Within PBEsol, In2AlBSb4 (Amm2, no. 38) is found to have a formation energy per atom of 0.19 eV atom⁻¹.
Zr2PdAl3 (R-3m) was studied in PBEsol, where its formation energy per atom equals -0.71 eV atom⁻¹.
Within HSE06, CsRb2Ir3Te6 (Cm, no. 8) is found to have a formation energy per atom of -0.68 eV atom⁻¹.
Within vdW-DF2, Cu2GaZn3 (P-4m2) (remark: doubtful: it includes the strain energy of another functional's geometry) is found to have a formation energy per atom of 0.01 eV atom⁻¹.
YZn2AlSi (Imm2, no. 44) was studied in LDA, where its formation energy per atom equals -0.50 eV atom⁻¹.
Hf3Pt2 (P-3m1) was studied in PBEsol, where its formation energy per atom equals -0.68 eV atom⁻¹.
Within HSE06, CuHg2GaTe4 (I-4, no. 82) is found to have a formation energy per atom of -0.35 eV atom⁻¹.
Within r2SCAN, BaPtAs2 (Cmcm, no. 63) is found to have a formation energy per atom of -0.97 eV atom⁻¹.
Sr3CdIn6O12Te (R3m, no. 160) was studied in PBEsol, where its formation energy per atom equals -1.67 eV atom⁻¹.
Within SOGGA11, La2Ga3Ge (Pmm2, no. 25) is found to have a formation energy per atom of -0.83 eV atom⁻¹.
Within PET-OMat-S (machine-learned potential), MnFeIn2 (Fm-3m, no. 225) is found to have a formation energy per atom of 0.26 eV atom⁻¹.
Within HSE06, MgYIr4 (F-43m) is found to have a formation energy per atom of -0.58 eV atom⁻¹.